Calculated properties

Compound  Space group  Case  Method  Remark  Result
wurtzite AlN  #186  Hf-Ti pair (Hf_Al–Ti_Al), charge -1, spin 3/2, about C1 symmetry, nucleus: N with 2 Al at 1.80 to 1.82 Å, 1 Hf at 2.02 Å and 1 Ti at 2.07 Å, 2.07 Å from the atom with the most spin  r2SCAN on HSE06 geometries  the ground state is unsure  quadrupolar coupling constant CQ for nitrogen-14 -0.69 MHz; Voronoi spin population of the atom 0.104 electrons
h-BN  -  B-Mg pair (B_N–Mg_B), at the measured lattice, charge 0, spin 1/2, about C1 symmetry, nucleus: N with 3 B at 1.45 to 1.47 Å, 2.52 Å from the atom with the most spin  PBEsol on HSE06 geometries  the sign means little, as η is near 1  quadrupolar coupling constant CQ for nitrogen-14 0.26 MHz
Si2N2O  #36  Al-B pair (Al_Si–B_Si), charge +1, spin 3/2, about C1 symmetry, nucleus: N with 1 B at 1.59 Å, 1 Si at 1.78 Å and 1 Al at 1.89 Å, with the most spin  r2SCAN on HSE06 geometries  -  quadrupolar coupling constant CQ for nitrogen-14 4.32 MHz; Voronoi spin population of the atom 0.790 electrons
wurtzite GaN  -  Sn-F pair (Sn_Ga–F_i), charge +1, spin 1/2, about C1 symmetry, nucleus: N with 4 Ga at 1.93 to 1.96 Å, 2.74 Å from the atom with the most spin  r2SCAN on HSE06 geometries  -  quadrupolar coupling constant CQ for nitrogen-14 0.20 MHz; Voronoi spin population of the atom 0.087 electrons
β-Si3N4  -  Mg-Si pair (Mg_Si–Si_N), charge 0, spin 1/2, on the N site with 3 Si at a mean 1.73 Å, about Cs symmetry, nucleus: N with 3 Si at 1.75 to 1.87 Å and 1 Mg at 2.18 Å, 3.17 Å from the atom with the most spin  r2SCAN on HSE06 geometries  -  quadrupolar coupling constant CQ for nitrogen-14 -1.35 MHz; Voronoi spin population of the atom 0.015 electrons
monoclinic HfO2  P21/c  Ca on Hf's site next to N on O's site, charge 0, spin 1/2, on the O site with 3 Hf at a mean 2.08 Å, about C1 symmetry, nucleus: N with 1 O at 1.37 Å, 2 Hf at 2.28 to 2.40 Å and 1 Ca at 2.43 Å, part of the defect and with the most spin  r2SCAN on HSE06 geometries  -  quadrupolar coupling constant CQ for nitrogen-14 -6.52 MHz; Voronoi spin population of the atom 0.703 electrons